{"compound": "HgZn2O3", "space_group": "Fdd2, no. 43", "system": "substitutional Cd impurity at the Zn site (site 1 of 3), sublattice concentration 1/8", "method": "DFT-PBEsol", "substitution energy [eV]": 0.79}
{"compound": "KNa2LaCl6", "space_group": "R3, no. 146", "system": "substitutional Mg impurity at the Na site (site 1 of 2), sublattice concentration 1/6", "method": "hybrid DFT (HSE06)", "remark": "doubtful: it includes the strain energy of another functional's geometry", "substitution energy [eV]": 2.17}
{"compound": "CsSiTe3", "space_group": "Cc, no. 9", "system": "substitutional Bi impurity at the Si site (site 1 of 2), sublattice concentration 1/8", "method": "hybrid DFT (HSE06)", "remark": "doubtful: it includes the strain energy of another functional's geometry", "substitution energy [eV]": 1.08}
{"compound": "FeAl6", "space_group": "Cmcm", "system": "Si substituting for Al (site 1 of 3), 1 in 24", "method": "r²SCAN-L", "remark": "doubtful: it includes the strain energy of another functional's geometry", "substitution energy [eV]": 0.61}